Simulation summary

1. MgSc2Te4 in Fd-3m: r2SCAN+rVV10 E_f -1.3 eV per atom